Crystal, System, Functional, Remark, Result
bare (100) face of TiN, "surface Ti atom (bonded to 5 N, and to C of the adsorbate; 0.1 Å below the adsorbate-free surface's top heavy atom) beside intact adsorbed GaMe3, areal coverage of 0.86 per square nanometer", r²SCAN ΔSCF on r²SCAN+rVV10 geometries, "its lab check passed, but had no case like this", E_B(Ti 2p3/2) − E_B(substrate Ti 2p3/2) 0.08 eV; Ti 2p3/2 initial-state shift vs. the substrate line 0.18 eV; ΔBE_final(Ti 2p3/2) vs. substrate peak -0.10 eV
clean C54-TiSi2(001), "surface Ti atom (bonded to 8 Si, and to O of the adsorbate; level with the adsorbate-free surface's top heavy atom) beside intact adsorbed EtOH, areal coverage of 0.64 per square nanometer", r²SCAN ΔSCF on r²SCAN+rVV10 geometries, "its lab check passed, but had no case like this; the thin slab distorts; the surface is metastable, as it has a lower form", E_B(Ti 2p3/2) − E_B(substrate Ti 2p3/2) 0.72 eV; Ti 2p3/2 initial-state shift vs. the substrate line 1.06 eV; ΔBE_final(Ti 2p3/2) vs. substrate peak -0.34 eV
hydroxylated (001) surface of anatase TiO2 with 4.7 terminal OH groups per nm², "Ti atom (in C4H13N2OTi; bonded to 2 N and O, and to 2 O of the surface) of the adsorbed product of the step O-Ti(NMe2)3* + H2O → O-Ti(NMe2)2(OH)* + HNMe2 (earlier: Ti(NMe2)4 binds at O-H and loses NMe2 as HNMe2), areal coverage of 0.78 per square nanometer", HSE06 ΔSCF on r²SCAN+rVV10 geometries, not checked against measurements; the real surface's full reconstruction is left out; the product may have lower forms; less sure for a transition metal in a compound, core-level Ti 2p3/2 binding-energy shift (relative to Ti bonded to 4 N in gaseous Ti(NMe2)4) 1.18 eV